According to r²SCAN molecular dynamics, the recoil ejection of MoH from the surface of initially bare Mo(110), then modified (added H: 10.7 per nm²) (kick along the outward normal to the group MoH as a whole with ligands that it shared with its neighbours, which has 10 Mo-Mo, 2 Mo-H and 2 H-Mo bonds to the surface and whose Mo lies 1.06 Å below the highest atom, 0.84 nm² cell at 0 K) (remark: this method missed its lab check on differences between elements' cohesive energies; it passes close to another atom) has a threshold recoil energy (at which the Mo leaves as Mo) of 8.49 eV.
At the r²SCAN molecular dynamics level, the recoil ejection of Si from the surface of H-terminated Si(111) (one H per surface Si) after addition of 2.6 HCl per nm² (kick along the outward normal to the Si atom and not to its ligands, which has 1 Si-Si and 3 Si-Cl bonds to the surface or its ligands and lies 0.82 Å below the highest atom, 1.15 nm² cell at 0 K) (remark: this method missed its lab check on differences between elements' cohesive energies; may be off, as the trajectory didn't conserve energy well) shows a minimum recoil energy for the Si to leave as SiCl3 of 4.61 eV.
According to r²SCAN molecular dynamics, the recoil ejection of SiF2(OH) from the surface of reconstructed a-SiO2 surface with OH, further modified with 4.1 HF per nm² (SiF2(OH) recoiling as a unit along the outward normal, bound to the surface by 1 Si–O bond, its Si initially 2.76 Å below the uppermost atom, 1.45 nm² supercell at 0 K) (remark: not checked against measurements; may be off, as the trajectory didn't conserve energy well; a weaker kick sends it skimming sideways, and might free it in the end; a learned potential made the glass; the threshold for a recoil of one of its atoms alone could be quite different) has a minimum recoil energy for ejection of 14.9 eV and a threshold recoil energy divided by the unrelaxed removal energy of 2.06.